[harmonic transition-state theory on rev-vdW-DF2] the reaction CH3* → CH2* + H* on Mo(110) precovered with 5.3 CH3 per nm², 1.12 nm² cell (remark: this method missed its lab check on clean surfaces' barriers): log10 of the forward rate constant in s⁻¹ (200 °C) = 8.8, log10 of the forward rate constant in s⁻¹ (300 °C) = 9.6, log10 of the forward rate constant in s⁻¹ (400 °C) = 10.1